Computed values

We ran r²SCAN+rVV10 on rescaled r²SCAN geometries on H at a vacancy trap on the N sublattice of TaN (No. 187) (H adjacent to 6 Ta and 2 N) (remark: not checked against measurements) and found that its interstitial H–vacancy binding energy without zero-point correction (positive = attractive) is 0.48 eV and its energy released when the vacancy captures an interstitial H atom (positive if exothermic, with r²SCAN zero-point correction) is 0.68 eV.
We ran rev-vdW-DF2//r²SCAN+rVV10 on 3-hexyne adsorbed on amorphous SiO2 with 4.1 Si-CH3 per nm² (non-dissociative adsorption, θ = 0.69 nm⁻²) (remark: not checked against measurements; one small patch, and a learned potential made the glass; at best metastable, as a reacted form is lower in r2SCAN+rVV10) and found that its adsorption energy, defined as E(adsorbate/surface) − E(surface) − E(free adsorbate) is -0.62 eV.
When gaseous Cu(nacnac)(PH3) (name: (N,N'-dimethyl-2,4-pentanediiminato)(phosphine)copper) is calculated with ωB97M-V//ωB97X-D3(BJ), the cation relaxation energy (E_relaxed − E_neutral geometry) is -0.12 eV.
When the reaction [C6H13S]* + HfCl4 → Cl* + [C6H13S]HfCl3 at a full inhibitor layer of hexanethiol (bound by HexSH → C6H13S* + ½ H2; 6.1 per nm²), less one molecule per cell, on bare (110) face of tungsten (1.48 nm² supercell) is calculated with rev-vdW-DF2//r²SCAN+rVV10 (remark: not checked against measurements; the reference layer relaxed to a lower form), the reaction energy to the fully separated products, referenced to the separated reactants is 2.26 eV.
When a vacancy of In in InGaZnO4 (P2/m) (Ga and Zn ordered in rows, charge 0, spin 1/2, on the In site with 6 O at a mean 2.19 Å, about C1 symmetry, nucleus: O with 1 O at 1.31 Å, 1 Zn at 2.22 Å and 1 In at 2.39 Å, 1.31 Å from the atom with the most spin) is calculated with DD-PBE0 on HSE06 geometries (remark: the state is in doubt), the isotropic ¹⁷O HFCC is -46.3 MHz, the anisotropic part b of the ¹⁷O hyperfine interaction (A∥ = a_iso + 2b) is -82.4 MHz and the atomic spin population (Voronoi partitioning) is 0.469 electrons.
When Os_{Si} in beta-Si3N4 (spin-polarized, total moment 2 μB at charge state +2 and 1 μB at charge state +1) is calculated with DFT-r2SCAN (remark: the spin is unsure; one charge would lose its carrier to a band), the mass-weighted atomic displacement between the relaxed +2 and +1 charge states is 0.76 amu^½ Å and the largest single-atom relaxation between charge states +2 and +1 is 0.04 Å.
When the initial uptake of tetrakis(dimethylamido)hafnium after the inhibitor aniline (100 Pa; a layer with a one-molecule gap in each cell wherever it stays) on bare W(110) versus amorphous Si3N4 with 4.3 F and 4.3 NH per nm² (10 Pa precursor partial pressure) is calculated with transition-state theory on rev-vdW-DF2//r²SCAN+rVV10 (no better than guessing on published processes) (remark: this method missed its lab check on sticking probabilities; first steps on ideal surfaces, not a film's selectivity; one patch of a glass that a learned potential made; the limits are for a further step that takes 1 s or no time; the slab has a lower form; this approach missed its lab check on selectivity; uptake on W(110) may be too high), the lower limit of log10 of the uptake rate on W(110) over that on fluorinated Si3N4 (150 °C) is 1.5, the lower limit of log10 of the uptake rate on W(110) over that on fluorinated Si3N4 (250 °C) is 3.0, the lower limit of log10 of the uptake rate on W(110) over that on fluorinated Si3N4 (350 °C) is 4.0, the upper limit of log10 of the uptake rate on W(110) over that on fluorinated Si3N4 (150 °C) is 3.1, the upper limit of log10 of the uptake rate on W(110) over that on fluorinated Si3N4 (250 °C) is 4.4 and the upper limit of log10 of the uptake rate on W(110) over that on fluorinated Si3N4 (350 °C) is 5.3.
When a polar o-phase (Pca21) Hf0.5Zr0.5O2 (111) film with 2 layers of metal ions and vacuum on both sides (P along c, Hf and Zr ordered on alternate planes, 1×2 in-plane supercell, transfer of 1 O²⁻ per 91 Å² from the negative side to the positive side) is calculated with r²SCAN+rVV10 (remark: not checked against measurements; it may have no barrier to the lower form; only metastable), the average Bader charge per cation in cation layer 1 from the P+ surface is 2.64 e and the average Bader charge per cation in cation layer 2 from the P+ surface is 2.61 e.
We ran PBE0-D3(BJ)//ωB97X-D3(BJ) on the gas-phase dissociative ionization e⁻ + SiH(NiPr2) → Si(NiPr2) + H⁺ + 2 e⁻ (remark: not checked against measurements) and found that its thermodynamic threshold energy at 0 K is 16.69 eV.
When HfO2 (Pca2₁) doped with Te at 3.12% of the cation sublattice (zero stress, single Hf31TeO64 SQS, lowest-energy unconstrained switching path found, 32 f.u. reversed) is calculated with HSE06 on r²SCAN+rVV10 geometries (remark: not checked against measurements), the ferroelectric switching barrier is 74.0 meV per formula unit.
We ran DFT-PBEsol on rock salt AlN with B on 20.8% of the cation sites (stress-free, one quasi-random Al38B10N48 cell) (remark: the same calculation in r2SCAN+rVV10 missed its lab check) and found that its ΔE vs. wurtzite (B4) is 398.6 meV per formula unit.
When the gas-phase reaction SiMe3(NEtMe) → SiMe3(NHMe) + C2H4 is calculated with transition-state theory on ωB97M(2)//PBE0-D3(BJ) (remark: not checked against measurements), the log10 of the high-pressure-limit rate constant in s⁻¹ at 200 °C is -17.6, the log10 of the high-pressure-limit rate constant in s⁻¹ at 300 °C is -12.2 and the log10 of the high-pressure-limit rate constant in s⁻¹ at 400 °C is -8.4.